Cu3AgPd2, slab cut parallel to the (101) plane, approximately 8 Å thick, {310} in cubic notation, with gold replacing the outermost copper; DFT-LDA; work function 5.06 eV
CoNi4 in R-3m, (10-11) surface, 8.5 Å film; r²SCAN; work function 4.59 eV